DFT results

HCl adsorbed on a free monolayer of MoS2, coverage 0.72 per nm², intact by r2SCAN+rVV10 -> slab deformation energy 0.00 eV, deformation energy of the adsorbate 0.00 eV, interaction energy between the deformed adsorbate and the deformed surface -0.16 eV, nonlocal correlation contribution to the adsorption energy (dispersion) -0.09 eV, ΔZPE_ads 0.02 eV, top harmonic vibrational wavenumber of the adsorbate 2816 cm-1